{"compound": "wurtzite GaN", "space_group": "P63mc", "system": "B on Ga's site next to P on N's site, charge +1, spin 1/2, about Cs symmetry, nucleus: Ga with 3 N at 1.92 to 1.93 Å and 1 P at 2.25 Å, 2.25 Å from the atom with the most spin, mean of 2 alike", "method": "DD-PBE0 on HSE06 geometries", "remark": "this charge is never the stable one", "⁶⁹Ga quadrupolar coupling constant C_Q [MHz]": 9.52, "site spin magnetisation (Voronoi-cell integration) [electrons]": 0.011}